{"formula": "LaNb2O6", "sg": "Pnma", "xc": "DFT-r2SCAN", "formation energy from the elements [eV per atom]": -3.21}
{"formula": "As2Te2Se", "sg": "R-3m", "case": "temperature: 300", "xc": "Boltzmann equation in r2SCAN+rVV10", "mean relative phonon linewidth at 300 K (BTE, r2SCAN) [%]": 10.38}